Simulation summary

* Ba$_4$Te$_3$Se in Im$\bar{3}$m, No. 229: PBEsol volume per atom 34.9 Å^3/atom
* Pd$_5$Sn(010) in Cmmm, No. 65, d$_{slab}$ = 11.4 Å: rev-vdW-DF2 work function φ 5.22 eV
* Sr$_2$OsO$_6$ in P$\bar{3}$, No. 147, strontium-site sodium, 1 of 6 replaced: r2SCAN cell spin magnetic moment 1 μB, maximum local spin moment 0.195 μB
* Pb$_2$CdS$_3$(100) in Imm2, No. 44, d$_{slab}$ = 10.6 Å: r2SCAN valence band maximum below the vacuum level 4.56 eV
* Cs$_2$NaLiTe$_2$ in P$\bar{4}$m2, No. 115: r2SCAN computed VBM–CBM gap 2.72 eV
* Hf$_2$NbTe$_2$ in I4/mmm, No. 139: r2SCAN+D3(BJ) formation enthalpy -0.69 eV atom⁻¹
* LaH2I in P-3m1, sheet, 1 layer: rVV10 valence band maximum below the vacuum level 6.24 eV
* Ta$_2$Nb$_3$Au in Cmmm, No. 65: SevenNet-l3i5 (machine-learned potential) polycrystalline transverse sound velocity 1.453 km/s, θ$_D$ from elastic constants 186.7 K